Calculated properties

## methylated amorphous SiO2 (a model of SiOCH), with 2.8 Si-CH3 and 1.4 OH per nm², RuO4 adsorbed on a full inhibitor layer of 1,3-dimethylimidazol-2-ylidene (bound by IMe + H* → C5H9N2*; 0.7 per nm²), 1.45 nm² cell, gas at 10 Pa
transition-state theory on r²SCAN+rVV10 results
remark: not checked against measurements; one patch of a glass that a learned potential made; the slab may have a lower form; with estimated vibrations
common logarithm of the fraction of sites occupied by the intact molecule at equilibrium at 250 °C, disregarding reactions: -7.5